First-principles data

disilicon dinitride oxide (space group Cmc21), +3.38% shear strain between [001] and [100] | DFT-r2SCAN | strain energy Es 2.702 meV/atom | τ_shear 2.159 GPa
W2MnSe4Te2 (space group P3m1) | PBEsol+DMFT (remark: not the ground state) | largest long-lived d-shell local moment in the paramagnetic state 2.719 μB | highest instantaneous on-site magnetic moment of the d electrons 3.084 μB
Na2CdPbO4 (space group I-42m) | SevenNet-0 (machine-learned potential) | mean atomic volume 17.4 Å^3/atom
ordered MgHf0.5Ti0.5O3 (space group R3), +1.5% uniaxial strain along [0001] | DFT-HSE06 | calculated band-gap energy 5.33 eV